{"compound": "orthorhombic Cd₂TlPN₄", "space_group": "No. 31", "method": "hybrid DFT (HSE06)", "average volume per atom [Å3/atom]": 13.7}
{"compound": "monoclinic CuAlSeS", "space_group": "No. 6", "method": "DFT (PBEsol)", "average volume per atom [Å3/atom]": 23.6}
{"compound": "monoclinic ordered AgAlSe₀.₅S₁.₅", "space_group": "No. 5", "method": "DFT (r2SCAN)", "remark": "doubtful", "harmonic mean of the directional hole effective masses [m0]": 1.161}
{"compound": "tetragonal Cs₂CoClF₅", "space_group": "No. 107", "method": "DFT (r2SCAN)", "remark": "doubtful: the run may have ended in a false, metastable or unconverged electronic or spin state", "harmonic mean of the directional hole effective masses [m0]": 2.410, "highest Γ-point phonon frequency of the simulation cell [cm⁻¹]": 528.9, "maximum spin magnetic moment on a single atom [Bohr magnetons]": 3.396}